First-principles data

r2SCAN+D3(BJ)-ATM run on Y₃Sc₂InN₆ (space group C2/m) finished: volume = 13.2 A^3/atom
BEEF-vdW run on ordered Mg₀.₅Cd₀.₅S₀.₅Se₀.₅ (space group Pmm2), +0.8% biaxial strain in the (010) plane finished: volume = 27.0 A^3/atom
PBEsol run on Ru₅Ga (space group Cmmm) finished: volume = 13.6 A^3/atom
HSE06+D3(BJ) run on ordered PtSSe₀.₅Te₀.₅ (space group Pm) finished: volume = 18.7 A^3/atom
r2SCAN run on LuFCl2 (space group C2/c) finished: volume = 19.5 A^3/atom
PBEsol run on AuInS₂ (space group P4₂/m) finished: volume = 28.6 A^3/atom
LAK run on ordered LiMg₀.₅Zn₀.₅ (space group Fm3̄m) finished: volume = 16.7 A^3/atom
vdW-DF-cx run on Cu₇Si (space group Fm3̄m) finished: volume = 11.6 A^3/atom
LDA run on Zn5SnSi (space group P4/mmm) finished: volume = 16.6 A^3/atom
LDA run on Ge₂Si₂C (space group R3m), -1.2% biaxial strain in the (0001) plane finished: volume = 15.9 A^3/atom
PBEsol run on Ba₂YAg₅S₆ (space group C2/m), -0.5% biaxial strain in the (010) plane finished: volume = 22.0 A^3/atom
PET-OMAD-S (machine-learned potential) run on AgCuAl₂S₄ (space group I4̄) finished: volume = 19.3 A^3/atom
PET-OMat-S (machine-learned potential) run on Ga2GeS (space group I-42d), at 4 GPa finished: volume = 21.6 A^3/atom
PET-OMat-S (machine-learned potential) run on MgLaMn₂Al (space group I4̄m2) (remark: doubtful: it relaxed to a cell whose proportions differ from the given one's by over 8%) finished: volume = 20.9 A^3/atom
r2SCAN run on Ti₄GeC₂Sb (space group P6̄m2) finished: volume = 14.1 A^3/atom
HSEsol run on Y₂TeH₄ (space group R3̄m) finished: volume = 13.3 A^3/atom
GFN1-xTB (tight binding) run on GeC (space group R3m) finished: volume = 12.4 A^3/atom
PET-OMat-S (machine-learned potential) run on Mn₃Ga (space group Fm3̄m) finished: volume = 12.1 A^3/atom
PBEsol run on Y₄AsP₂Se (space group P2/m), -0.75% biaxial strain in the (001) plane finished: volume = 22.5 A^3/atom
TM run on RuPdSi₂ (space group Pmc2₁) finished: volume = 13.8 A^3/atom
r2SCAN run on Pd2AgSn2 (space group P3m1) finished: volume = 19.5 A^3/atom
r2SCAN+D3(BJ) run on Li₆YLuBi₄ (space group C2/m) finished: volume = 21.7 A^3/atom
r2SCAN+D3(BJ)-ATM run on Nb₂Zn (space group I4/mcm) finished: volume = 16.6 A^3/atom
r2SCAN run on ordered In₀.₂Al₀.₈Sb (space group Imm2) finished: volume = 30.5 A^3/atom